## Er-substituted polar orthorhombic HfO2 with Er on 6.25% of cation sites and 1.56% of the O sites vacant to compensate it, epitaxial constraint: polar phase (111), biaxial strain 0%, orientation of lowest energy for this phase, 1 SQS, Hf30Er2O63
r2SCAN results
remark: not checked against measurements
shortest edge of the pseudocubic cell: 5.046 Å
middle edge of the pseudocubic cell: 5.093 Å
longest edge of the pseudocubic cell: 5.255 Å

## zincblende GaAs, S at the As position next to a Ga-on-As antisite, charge -1, Cs symmetry, atom: the defect's S, with 4 Ga as neighbours
r2SCAN results
on-site force constant (stiffest axis, with all other atoms held): 7.50 eV/Å²
on-site force constant (middle axis, with all other atoms held): 6.59 eV/Å²
on-site force constant (softest axis, with all other atoms held): 5.24 eV/Å²

## Zn4SeS3 (P-43m, No. 215), I at the Se position, chemically ordered alloy, elemental reservoirs (Δμ_i = 0 for all species)
r2SCAN with HSE06 band edges results
remark: not checked against measurements
formation energy with Fermi level in mid gap: 1.10 eV
most stable charge with Fermi level in mid gap: 1 e

## the aqueous cleavage of the Si-N bond of Si(NHSiH3)2(OH)-NHSiH3 (a cluster model of silicon nitride) by acetic acid, 3 further explicit waters, etchant at 1 mol/L, associative path
ωB97M-V/C-PCM//B3LYP-D4 results
remark: this method missed its lab check; the change with temperature is unreliable; ωB97M-V's Si-N barriers are far below those from measured etch rates
log10 of the Eyring rate per bond in s⁻¹ (80 °C, 1 mol/L of etchant): 1.5